r2SCAN+rVV10 predicts that the (10-14) surface plane of RbPdCd3 in #166 has a surface energy γ of 0.62 J m⁻². r2SCAN+U gives the (001) surface plane of Ni2CrO2(BO3) in #55 a surface energy γ of 1.50 J m⁻². r²SCAN predicts that the (10-10) surface plane of Ti6Si2B in #189 has a surface energy γ of 2.54 J m⁻². r2SCAN+rVV10 gives the (10-11) surface of Ta2Cr3Si in P63/mmc (no spin) a surface energy γ of 3.77 J m⁻².